Computed values

Crystal & Space group & Case & Method & Remark & Result \\
\hline
BaP2O4H4 & Ccce & uniaxial strain ε = -0.5% along [001] & HSE06+D3(BJ) & - & calculated direct gap Eg,dir 6.755 eV; harmonic mean of the directional hole effective masses 1.475 m_e \\
SiO2 & Fd-3m & +4.5% uniaxial strain along [111], other dimensions held & PBEsol & - & energy difference ΔE with respect to the unstrained lattice 25.97 meV/atom; uniaxial tensile stress (negative in compression) 10.91 GPa \\
BaSrCrSnO6 & F-43m & - & HSE03 & - & maximum atom-resolved spin moment 2.237 μ_B \\
Sc2GeTe4 & Fd-3m & - & SevenNet-0 (machine-learned potential) & - & bulk modulus B 37 GPa \\
MnIr4Ge6 & I-42m & - & PBEsol & not the ground state & S-wave velocity of the polycrystalline material 2.510 km/s; Debye characteristic temperature from elastic data 325.1 K \\
LiFeBr2I2 & C2 & - & HSE06 & - & maximum atom-resolved spin moment 3.962 μ_B \\
RuCo2CuAl4 & I4/mmm & biaxially strained by +0.75% in the (001) plane & r²SCAN & - & perpendicular strain ε⊥ along the (001) normal -0.940 % \\
MnPtNi4 & Cmmm & - & HSE06 & - & calculated energy gap 0.0 eV \\